{"formula": "orthorhombic GeMgP2", "sg": "Pna21", "xc": "MS2", "hole effective mass (harmonic mean over directions) [mₑ]": 0.398}
{"formula": "monoclinic AsGa2P", "sg": "Pm", "xc": "LDA", "hole effective mass (harmonic mean over directions) [mₑ]": 0.149}
{"formula": "trigonal Ge2SbScSe5", "sg": "P3m1", "xc": "LDA", "hole effective mass (harmonic mean over directions) [mₑ]": 0.717}
{"formula": "tetragonal K2NbO6Ta", "sg": "P4/mmm", "case": "+3.6% shear strain between [001] and [100]", "xc": "LDA", "remark": "doubtful", "hole effective mass (harmonic mean over directions) [mₑ]": 1.413}
{"formula": "rhombohedral HgPbSe2", "sg": "R3m", "xc": "r2SCAN+D3(BJ)", "hole effective mass (harmonic mean over directions) [mₑ]": 0.487}
{"formula": "monoclinic AlGaP2", "sg": "Cm", "case": "+2.4% uniaxial strain along [010], other dimensions held", "xc": "PBEsol+D3(BJ)", "hole effective mass (harmonic mean over directions) [mₑ]": 0.339}
{"formula": "orthorhombic Cs2Te3", "sg": "Cmc21", "case": "+1.5% shear strain between [100] and [010]", "xc": "GGA-PBEsol", "hole effective mass (harmonic mean over directions) [mₑ]": 0.550, "E_strained − E_unstrained [meV atom⁻¹]": 0.251, "shear stress [GPa]": 0.128}
{"formula": "high quartz (O2Si)", "case": "-1.2% uniaxial strain along [1-100]", "xc": "GGA-PBEsol", "remark": "doubtful", "hole effective mass (harmonic mean over directions) [mₑ]": 2.734}
{"formula": "S3SeSn2", "case": "2D form", "xc": "GGA-PBE", "hole effective mass (harmonic mean over directions) [mₑ]": 0.479}
{"formula": "tetragonal InN4Sc2Y", "sg": "I-4m2", "xc": "GGA-PBEsol", "hole effective mass (harmonic mean over directions) [mₑ]": 0.392, "arithmetic mean of the Voigt and Reuss shear moduli [GPa]": 125.8, "isotropic Young's modulus in the Voigt–Reuss–Hill (VRH) scheme [GPa]": 308.5, "elastic constant C11 [GPa]": 338.8, "elastic constant C12 [GPa]": 109.3}
{"formula": "monoclinic I2O5", "sg": "P21/c", "xc": "r²SCAN", "remark": "doubtful", "hole effective mass (harmonic mean over directions) [mₑ]": 2.307}
{"formula": "trigonal GaIn3Se4", "sg": "P3m1", "case": "-1% biaxial strain in the (0001) plane", "xc": "PBE+D3(BJ)", "hole effective mass (harmonic mean over directions) [mₑ]": 0.166, "E_strained − E_unstrained [meV atom⁻¹]": 1.529, "half-trace of the in-plane stress tensor (compression negative) [GPa]": -0.852}
{"formula": "LiBS2", "sg": "R3m", "xc": "PBE+D3(BJ)", "hole effective mass (harmonic mean over directions) [mₑ]": 0.798}
{"formula": "tetragonal BeO4Se", "sg": "I-4", "xc": "GGA-PBEsol", "remark": "doubtful", "hole effective mass (harmonic mean over directions) [mₑ]": 2.672}
{"formula": "monoclinic Ge2In2O7", "case": "-1% uniaxial strain along [010]", "xc": "rev-vdW-DF2", "remark": "doubtful", "hole effective mass (harmonic mean over directions) [mₑ]": 1.236}
{"formula": "orthorhombic GeO8SiSn2", "sg": "Cmm2", "xc": "r²SCAN", "hole effective mass (harmonic mean over directions) [mₑ]": 1.519, "arithmetic mean of the Voigt and Reuss shear moduli [GPa]": 129.4, "isotropic Young's modulus in the Voigt–Reuss–Hill (VRH) scheme [GPa]": 327.9, "Voigt-Reuss-Hill Poisson ratio ν_VRH": 0.267, "polycrystalline P-wave velocity [km s⁻¹]": 8.036}